[r2SCAN+rVV10] (111) surface of silicon with one H atop every top-layer Si atom, etch step (*Si)2SiCl2 → the surface without it + SiCl2(g) (SiCl2 leaving; once the site has reacted with 1 HCl), 1.15 nm² cell (remark: the saddle may be that of another motion): ZPE correction to E_a = -0.09 eV